crystal  case  method  result
InAs  thin film exposing the (110) face, about 9 Å thick, with P for the outermost As  DFT-PBE  electron affinity (EA) 4.29 eV
MnP-type ZrTe  (1 0 0)-oriented surface, 3.7 Å film  optB88-vdW  E$_{vac}$ − E$_{F}$ 4.38 eV